Simulation summary

| Compound | System | Functional | Remark | Result |
|---|---|---|---|---|
| amorphous InGaO_x (In/Ga = 1/2) | In atom (bonded to 5 O; to 6 O without the defect; 3.23 Å from the defect) at an O vacancy holding two H (charge 0; as two H on metals; the missing O was bonded to 2 Ga; nearest metals Ga at 1.7 Å, Ga at 1.9 Å, Ga at 2.6 Å, In at 3.4 Å and In at 3.5 Å) | LAK on r2SCAN geometries | such values missed their lab check, which had only other elements; a learned potential made the glass; includes a lasting rearrangement of the glass | quadrupole coupling C_Q of ¹¹⁵In 276 MHz |
| amorphous phase of In-Ga-Zn-O with 1:1:2 cation stoichiometry | In atom (bonded to 6 O at 2.07 to 2.39 Å), undefected host, quenched structure no. 7 | r2SCAN with semicore states | such values missed their lab check, which had only other elements; a learned potential made the glass | quadrupole coupling C_Q of ¹¹⁵In -298 MHz |
| amorphous InZnO_x (In/Zn = 1/2) | In atom (bonded to 5 O; 2.12 Å from the defect) at an O vacancy (charge +2; the missing O was bonded to 2 In and 1 Zn; nearest metals In at 2.1 Å, Zn at 2.2 Å, In at 2.3 Å, Zn at 2.6 Å and Zn at 3.2 Å) | HSE06 on r2SCAN geometries | such values missed their lab check, which had only other elements; a learned potential made the glass; the sign means little, as η is near 1 | quadrupole coupling C_Q of ¹¹⁵In 270 MHz |
| amorphous phase of InGaZnO4 (3 K/ps quench) | In atom (with a share of the trapped electrons; neighbours O at 2.06, 2.21, 2.41 and 2.42 Å; nearest metal In at 2.85 Å; 2.13 Å from the defect) at an O vacancy with one H 2.1 Å away (charge -1; as H on metal; the missing O was bonded to 2 In, 1 Ga and 1 Zn; the metals nearest to the vacant site are In at 1.3 Å, In at 2.1 Å, Ga at 2.3 Å, Zn at 2.7 Å and Ga at 3.4 Å) | HSE06 on r2SCAN geometries | such values missed their lab check, which had only other elements; a learned potential made the glass; metals trap two of the electrons, and in HSE06 such forms are almost never as stable as charge +1; the sign means little, as η is near 1 | quadrupole coupling C_Q of ¹¹⁵In -368 MHz; field-gradient asymmetry η 0.99 |
| amorphous phase of In-Ga-Zn-O with 3:2:1 cation stoichiometry | In atom (bonded to 6 O; 3.59 Å from the defect) at an O vacancy (charge 0; the missing O was bonded to 1 In, 2 Ga and 1 Zn; nearest metals Ga at 1.8 Å, In at 1.8 Å, Zn at 2.5 Å, Ga at 2.5 Å and Ga at 3.5 Å) | r2SCAN | such values missed their lab check, which had only other elements; a learned potential made the glass | quadrupole coupling C_Q of ¹¹⁵In 138 MHz; field-gradient asymmetry η 0.54 |
| amorphous phase of In-Ga-Zn-O with 1:2:1 cation stoichiometry | In atom (bonded to 5 O; 3.66 Å from the defect) at an O vacancy holding two H (charge +2; as one H on metal and a hydroxyl; the missing O was bonded to 2 Ga and 1 Zn; nearest metals Ga at 1.7 Å, Zn at 2.1 Å, Ga at 2.9 Å, Ga at 3.1 Å and Zn at 3.3 Å) | HSE06 on r2SCAN geometries | such values missed their lab check, which had only other elements; a learned potential made the glass; includes a lasting rearrangement of the glass | quadrupole coupling C_Q of ¹¹⁵In 104 MHz |
| amorphous InZnO_x (In/Zn = 5/1) | In atom (bonded to 5 O; to 6 O without the defect; 2.23 Å from the defect) at an O vacancy (charge +2; the missing O was bonded to 4 In; nearest metals In at 2.2 Å, In at 2.2 Å, In at 2.4 Å, In at 2.4 Å and In at 3.0 Å) | r2SCAN | such values missed their lab check, which had only other elements; a learned potential made the glass | quadrupole coupling C_Q of ¹¹⁵In -262 MHz; field-gradient asymmetry η 0.10 |
| amorphous In-Ga oxide (In:Ga = 3:1) | In atom (bonded to 5 O; to 6 O without the defect; 2.26 Å from the defect) at an O vacancy (charge +2; the missing O was bonded to 2 In and 1 Ga; nearest metals In at 2.3 Å, Ga at 2.3 Å, In at 2.4 Å, Ga at 3.2 Å and In at 3.4 Å) | r2SCAN | such values missed their lab check, which had only other elements; a learned potential made the glass; includes a lasting rearrangement of the glass | quadrupole coupling C_Q of ¹¹⁵In 313 MHz; field-gradient asymmetry η 0.68 |